DFT results

a-Al$_{2}$O$_{3}$ with OH coverage of 7.2 nm⁻², surface Al atom (bonded to 5 O, and to O of the adsorbate; 2.0 Å below the adsorbate-free surface's top heavy atom) beside intact adsorbed hexafluoroacetylacetone (enol), surface concentration Γ = 0.90 nm⁻² | HSE06 ΔSCF on r²SCAN+rVV10 geometries (remark: its lab check passed, but had no case like this; one small patch, and a learned potential made the glass; the surface is metastable, as it has a lower form; its calibration, in a metal, may not carry over) | binding energy E$_{b}$ of the aluminum 2p3/2 level with respect to the vacuum level of the surface without adsorbates (calibrated to one measured line) 79.93 eV